Calculations on tetragonal Pt6NbZr (P4/mmm, #123) with linear response in PBEsol, with spin-orbit coupling yield an e-ph coupling parameter in the presence of spin-orbit interaction of 0.34.

Calculations on monoclinic K3B5O10H2 (C2, #5) with r2SCANh yield a calculated direct band gap of 5.96 eV, a volumetric mass density of 2.37 g/cm³ and an energy above the lowest-energy combination of other phases of 28 meV atom⁻¹.

With r2SCAN meta-GGA, we obtain for NaY2F7 (R-3m) a V/N of 14.1 A^3/atom.

With r2SCAN+rVV10, we obtain for monoclinic LuAM a magnetic moment of 0.00 μB/atom.

With HSE06+D3, we obtain for trigonal mercury oxide (P3221, #154) a calculated direct band gap of 2.86 eV, a volumetric mass density of 11.02 g/cm³ and an energy above the lowest-energy combination of other phases of -269 meV atom⁻¹. Experiment gives HgO (P3221) a density of 11.14 g/cm³ (trigonal).

Calculations on Ca3Mn2WO9 (P21/c) with r2SCAN+U with the gap of HSE06, with independent particles yield an optical constant k of the film at 365 nm of 0.44 and a refractive index n of the film at 365 nm of 2.10.

Calculations on μ-Ni7Ta6 with r2SCAN+rVV10 yield a magnetic moment of 0.00 μB/atom.

With r2SCAN meta-GGA, we obtain for NaRuO4 (I41/a) a magnetic moment of 0.00 μB/atom.

With r2SCAN meta-GGA, we obtain for a (10-1) slab of monoclinic ordered CdGeAs1.5P0.5 (C2, #5) a γ_surf of 0.73 J/m^2.

Calculations on TmMn2O5 (Pbam) with r2SCAN meta-GGA yield a rigidity modulus of 96 GPa and an elastic modulus of 246 GPa.

Calculations on Sr4Ag3Zn (Pmm2) with r2SCAN meta-GGA yield a width of the transparency window above the lowest plasmon of 0.00 eV, a hyperbolic bandwidth of 0.00 eV, a chroma in the L*a*b* color space of 5, a CIE L* of 84, an a* of -1 and a b* of 5.

Calculations on trigonal In2Mg2SeS4 (P-3m1, #164) with HSE06 hybrid DFT yield a calculated direct band gap of 1.23 eV.

Calculations on monoclinic GaAgGe2Se6 (Cc, #9) with perturbation theory (r2SCAN) yield an electronic contribution to the dielectric constant as entered in AMSET of 6.6.

Calculations on orthorhombic GaLaTe2 (Cmcm, #63) (temperature: 300) with Boltzmann equation in r2SCAN+rVV10 (remark: without scattering by electrons; metallic, and in good metals electrons carry most of the heat; the lattice part leaves out scattering by electrons, so may be too high) yield an average κ_lat (r2SCAN+vdW, 300 K) of 4.07 W/m-K, a smallest eigenvalue of the κL tensor at 300 K (r2SCAN-BTE) of 1.99 W/m-K and a r2SCAN Boltzmann-transport lattice thermal conductivity anisotropy (highest/lowest direction) at 300 K of 3.06.

Calculations on triclinic Ti3MgLa2Sr2O12 (P1, #1) with r2SCAN+rVV10 yield a magnetic moment of 0.00 μB/atom.

Calculations on CdFe2O4 spinel ferrite (gap: HSE06, wavelength: 589, thickness: 30) with r2SCAN+U yield a calculated EP at the smallest direct gap of 0.04 eV.

With r2SCAN+rVV10, we obtain for a (201) slab of monoclinic titanium triselenide (P21/m, #11) a γ_surf of 0.33 J/m^2.

With r2SCAN meta-GGA, we obtain for monoclinic NbHf5C6 (C2/m, #12) a hyperbolic bandwidth of 0.00 eV, a chroma in the L*a*b* color space of 3, a CIE L* of 70, an a* of 1, a b* of 2 and a plasma energy (minimum over polarisation directions) of 4.46 eV.

Calculations on monoclinic Rh3Sr4C5 (C2/m, #12) with r2SCAN meta-GGA yield a hyperbolic bandwidth of 0.35 eV, a chroma in the L*a*b* color space of 1, a CIE L* of 67.3, an a* of -1, a b* of 1 and a plasma energy (minimum over polarisation directions) of 0.36 eV.

With optB86b-vdW, we obtain for monoclinic AgTe (C2/m, #12) a formation energy from the elements of 0.08 eV/atom.

Calculations on tetragonal Al8Mn4Y (I4/mmm, #139) with r2SCAN meta-GGA yield a magnetic moment of 0.00 μB/atom.

Calculations on tetragonal copper(II) chromite (I41/amd, #141) (temperature: 300) with Boltzmann equation in the hybrid HSE06 yield a phonon ⟨Γ/ω⟩ at 300 K (HSE06, BTE) of 2.20 % and a wave-like tunneling fraction of κL at 300 K from the Boltzmann transport equation with HSE06 of 7.00 %.

With r2SCAN+rVV10, we obtain for orthorhombic Cs7O2I3 (Cmmm, #65) an electron DOS mass of 0.48 m₀, a hole density-of-states effective mass of 3.99 m₀, a smallest splitting between the lowest and next conduction bands near the conduction band minimum of 0.07 eV, a lightest principal electron mass of 0.34 m₀, an electron effective mass in the heaviest direction of 1.13 m₀ and an abs(Ec↑ − Ec↓) of 0.00 eV.

Calculations on tetragonal NbNiLiO4 (P4122, #91) with r2SCAN+U yield a formation energy from the elements of -2.37 eV/atom.

With r2SCAN's bands fitted to HSE06's (with spin-orbit coupling), we obtain for BaMg2Sb2 (P-3m1) a band gap used in the calculation (HSE06 with spin-orbit coupling) of 1.14 eV.

Calculations on tetragonal CdAg2GeS4 (I-4, #82) (bands: hse06, direction: fastest, kelvin: 300, field: 100, length: 50) with ensemble Monte Carlo (on r2SCAN's valleys corrected by HSE06) yield an electron peak velocity v_peak of 1.72 10⁷ cm/s, an E-field to attain 90% of max. electron velocity of 36 kV/cm, an electric field at peak electron drift velocity of 49 kV/cm, a (v_peak − vd(2E_peak))/v_peak for electrons of 29 %, a v_drift (electrons, F = 100 kV/cm) of 1.21 10⁷ cm/s and an ensemble-averaged electron energy at a field strength of 100 kV/cm of 0.639 eV.

Calculations on hexagonal ErCsO2 (P63/mmc, #194) with HSE06 hybrid DFT (remark: 4f levels left out) yield a calculated Eg of 4.16 eV.

Calculations on koechlinite (MoBi2O6) (gap: HSE06, wavelength: 589, thickness: 500) with r2SCAN with independent particles and HSE06's gap, at 589 nm yield an index of refraction at λ = 589 nm (if hν is below the direct bandgap) of 2.472 and a refractive-index anisotropy Δn at 589 nm (when below the direct energy gap) of 0.111.

With r2SCAN meta-GGA, we obtain for monoclinic hafnium tungstate (C2/c, #15) a formation energy from the elements of -2.69 eV/atom.

With derived from AMSET without the carriers' screening of phonons (r2SCAN's bands fitted to HSE06's, with spin-orbit coupling), and from the phonons' Boltzmann equation (r2SCAN), we obtain for MgCdO2 (Pna21) (temperature: 300) a peak n-type ZT at 900 K with the lattice thermal conductivity scaled from 300 K of 0.075.

With Ziman's formula (on r2SCAN's electron-phonon coupling, with PBEsol's spin-orbit correction), we obtain for Ba3Ir (P63/mcm) a d ln ρe-ph/dT at T = 300 K (r2SCAN, SOC-corrected where applicable) of 0.337 % per K.

Calculations on monoclinic Sr2SiS4 (P21/m, #11) with time-dependent r2SCAN yield an energy of the dominant peak in the electron energy-loss spectrum from time-dependent DFT of 17.0 eV.